{"formula": "zinc-blende CdTe", "sg": "F-43m", "case": "-2.4% uniaxial strain along [110]", "xc": "bond-order (force field)", "energy relative to the unstrained cell [meV/atom]": 2.720, "uniaxial stress, positive in tension [GPa]": -1.057}
{"formula": "Ho2Fe15Pb2", "sg": "No. 166", "xc": "DFT (PBE)", "lattice constant a [Å]": 8.753, "lattice constant c [Å]": 12.65}